Calculated properties

compound	space group	case	method	result
In2ZnGeN4	I-4	-	GGA-PBEsol	lowest zone-center optical phonon frequency (negative if imaginary) 131.3 1/cm
GaAsS3Se	P1	-	GGA-PBEsol	lowest zone-center optical phonon frequency (negative if imaginary) 59.29 1/cm; orientationally averaged electronic relative permittivity ε_r,∞ 7.245; directionally averaged long-wavelength refractive index 2.692
TeAsBr	P3m1	on the lattice of TeAsCl	HSE06+D3	lowest zone-center optical phonon frequency (negative if imaginary) 79.90 1/cm
RbCaSb	P4/nmm	-	GGA-PBEsol	lowest zone-center optical phonon frequency (negative if imaginary) 46.35 1/cm; orientationally averaged electronic relative permittivity ε_r,∞ 6.215; directionally averaged long-wavelength refractive index 2.493
ZnBeSe2	I-42d	+1.5% shear strain between [110] and [001]	GGA-PBEsol	lowest zone-center optical phonon frequency (negative if imaginary) 84.83 1/cm; orientationally averaged electronic relative permittivity ε_r,∞ 6.728; directionally averaged long-wavelength refractive index 2.594
CaS2 (calcium disulfide)	C2/c	-	r²SCAN	lowest zone-center optical phonon frequency (negative if imaginary) 93.81 1/cm; orientationally averaged electronic relative permittivity ε_r,∞ 5.786; directionally averaged long-wavelength refractive index 2.405
ordered ScIn0.5Ga0.5O3	P-3m1	-1% uniaxial strain along [0001]	HSE	lowest zone-center optical phonon frequency (negative if imaginary) 65.79 1/cm
LiRuF6	R-3	-	r²SCAN	lowest zone-center optical phonon frequency (negative if imaginary) 102.8 1/cm